Compound & Space group & System & Method & Remark & Result \\
\hline
La$_{4}$Te$_{7}$ & No. 35 & neutral Te-site vacancy (5-fold site), La-rich environment, 33 atoms per supercell & PET-MAD-S 1.6 (machine-learned potential) & - & formation energy 0.43 eV \\
Sc$_{3}$RuGa$_{3}$Ge$_{2}$ & No. 157 & neutral Ga antisite on the Ge site, 54-atom cell, μ$_{i}$ = μ$_{i}$(pure element) & SevenNet-0 (machine-learned potential) & - & formation energy 0.40 eV \\
Fr2NbSeBr5 & I4mm & (100) surface, 15.1 Å film & hybrid DFT (HSE06) & - & calculated band gap 2.43 eV \\
Pt2CuIn4 & R-3m & (11-20) surface, 8.6 Å film & MACE-MPA-0 (machine-learned potential) & - & surface energy 0.71 J/m2 \\
SrTa$_{2}$V$_{2}$O$_{11}$ & No. 8 & vanadium-site Zr (site 2 of 2), 1 out of 4 & r²SCAN+D3(BJ)-ATM & doubtful: the cell isn't fully relaxed & net spin moment of the cell 1 μB; largest spin moment on one atom 0.766 μB \\
Y$_{2}$HfO$_{5}$ & No. 15 & Hf-site Nb, 1 out of 4 & DFT (PBEsol) & - & substitution energy 3.20 eV \\
MgZn$_{4}$Se$_{5}$(100) slab & No. 82 & 13.5-Å-thick slab & HSEsol & - & calculated smallest direct gap 2.033 eV \\
FrZnBi & - & (11-20) film, about 9 Å thick, with As for the outermost Bi & BEEF-vdW & - & ionization energy 3.46 eV \\
ZrRu$_{6}$P$_{4}$ & No. 187 & neutral P-site vacancy (6-fold site), 33-atom cell, μ$_{i}$ = μ$_{i}$(pure element) & PET-OMat-S (machine-learned potential) & - & formation energy 4.04 eV \\
V$_{4}$Cr & No. 166 & - & r²SCAN+rVV10 & - & density of states within about 0.4 eV of the Fermi level 1.259 states/eV per atom \\
La$_{6}$NO$_{5}$(010) slab & No. 12 & 10.9-Å-thick slab & DFT (PBEsol) & - & density of states within about 0.2 eV of the Fermi level 0.612 states/eV per atom \\
Cu & Fm-3m & Cd substituting for Cu, 1 in 27 & r²SCAN+SOC & doubtful: it includes the strain energy of another functional's geometry & substitution energy 0.48 eV \\
Ti$_{4}$Rh$_{5}$Cu & No. 123 & neutral Rh-site vacancy (site 1 of 3), 40-atom cell, μ$_{i}$ = μ$_{i}$(pure element) & DFT (r2SCAN) & - & formation energy 2.10 eV \\
LaAuGaAl$_{2}$(100) slab & No. 44 & 8.6-Å-thick slab & hybrid DFT (HSE06) & - & density of states within about 0.2 eV of the Fermi level 0.437 states/eV per atom \\
CsGaP & No. 71 & neutral Cs-site vacancy, 30-atom simulation cell & optPBE-vdW & - & density of states within about 0.4 eV of the Fermi level 0.236 states/eV per atom \\
Ti$_{5}$Te$_{8}$ & No. 12 & neutral Te-site vacancy (site 1 of 3), 26-atom simulation cell & DFT (PBEsol) & - & density of states within about 0.4 eV of the Fermi level 0.883 states/eV per atom \\
Sc$_{2}$TeS(11$\bar{2}$0) slab & No. 194 & 7.6-Å-thick slab & DFT (PBEsol) & - & work function 3.44 eV \\
Cs$_{2}$CdNiF$_{6}$ & No. 225 & neutral native F interstitial, 30-atom cell, μ$_{i}$ = μ$_{i}$(pure element) & DFT (r2SCAN) & not the ground state & formation energy 0.90 eV \\
Ga$_{3}$InAs$_{3}$Sb & No. 8 & - & DFT (r2SCAN) & - & reflectance at 589 nm 41.10 %; refractive index at 589 nm 4.354; refractive index at 193 nm 1.136; extinction coefficient at 193 nm 2.571 \\
tetragonal yttrium disilicide(110) slab & - & 11.1-Å-thick slab & HISS & doubtful: it includes the strain energy of another functional's geometry & surface energy 0.74 J/m2 \\
LaAsS & Pnma & (010) surface, 3.9 Å film & DFT (r2SCAN) & - & surface energy 0.67 J/m2 \\
In$_{4}$PAs$_{3}$ & No. 31 & - & OFR2 & doubtful: it includes the strain energy of another functional's geometry & formation energy -0.31 eV/atom \\
ZrPd$_{5}$In$_{4}$(110) slab & No. 123 & 4.7-Å-thick slab & DFT (PBEsol) & - & density of states within about 0.2 eV of the Fermi level 0.525 states/eV per atom \\
YPd$_{6}$Zn$_{5}$ & - & (010) film, ~12 Å thick ({110} of the parent tetragonal lattice), outermost Pd replaced by Pt & DFT (r2SCAN) & - & density of states within about 0.2 eV of the Fermi level 0.382 states/eV per atom \\